| compound | space group | system | functional | result |
|---|---|---|---|---|
| BaCaBiBr | R-3m | - | rev-vdW-DF2 | hole effective mass (harmonic mean over directions) 1.223 m₀; Voigt–Reuss–Hill shear modulus 12.65 GPa; Hill-averaged Young's modulus 32.82 GPa; C11 42.45 GPa; C12 22.40 GPa; C13 19.20 GPa |
| FeMnB2 | No. 38 | +4.5% (001) biaxial strain, out-of-plane dimension fixed | HISS | theoretical VBM–CBM gap 0.00 eV |